First-principles data

Q: What does r2SCAN+DMFT at 600 K with a fixed double counting, paramagnetic give for DyFe₆GaGe₅ (P6̄m2, No. 187) (double counting: fixed, bands: r2scan, kelvin: 600) (remark: 4f levels left out; 4f moments left out)?
A: The Eg (DMFT, paramagnetic) is 0.0 eV, the long-time local moment from DMFT is 1.24 μ_B and the DMFT instantaneous local magnetic moment is 2.067 μ_B.

Task: estimate the PBEsol+DMFT at 600 K with a fixed double counting result for Pr₂Mn₃CoGe₄ (P4̄m2, No. 115) (double counting: fixed, bands: pbesol, kelvin: 600) (remark: 4f levels left out).
Answer: proportion of states on the magnetic ions at the poorer edge of the DMFT band gap, defined as 0 if the gap is absent or set by a broad band 0.00 %

Task: estimate the r2SCAN+rVV10 result for Li2ZnSiTe4 (I-4).
Answer: shear modulus μ 14 GPa and Young's modulus 36 GPa

Task: estimate the HSE06 result for Sr₂Mn₂O₅ (Pbam, No. 55).
Answer: heat of formation -2.4 eV per atom

Task: estimate the r2SCAN, for the best-conducting or the mean polarisation result for Cr₃GaN (P4̄m2, No. 115) (wavelength: 633, thickness: 10) (remark: above a zero of ε1 at 0.85 eV that is too damped to count).
Answer: Epl of the lowest plasmon mode (best-conducting or average polarization) 15.12 eV

Q: What does r2SCAN give for ZnGeAsP (I2₁2₁2₁, No. 24)?
A: The calculated bandgap is 1.2 eV.

Q: What does r2SCAN give for the (105) SmRh₂Ge₂ surface (I4/mmm, No. 139)?
A: The specific surface energy is 1.4 J/m².

Task: estimate the r2SCAN+rVV10 result for CsPr(TeO₃)₂ (P3̄m1, No. 164).
Answer: shear modulus μ 9.8 GPa and Young's modulus 26.7 GPa

Q: What does r2SCAN give for rock-salt BaTe?
A: The calculated bandgap is 2.0 eV.

Q: What does a learned potential, quasi-harmonic to first order, on a structure that the potential relaxed and DFT didn't give for YAP (YAlO₃)?
A: The MLIP-predicted c-axis CTE at room temperature is 8.9 ppm/°C.
Measurements on YAlO3 (Pnma) find a linear thermal expansion coefficient of 9 10⁻⁶/K (perovskite, single crystal).

Task: estimate the r2SCAN result for the (101) Sc₆MgNi₂ surface (Immm, No. 71) (no spin).
Answer: specific surface energy 1.3 J/m²

Task: estimate the HSE06 result for Bi₅ScO₉ (Cm, No. 8).
Answer: calculated min. direct gap 2.35 eV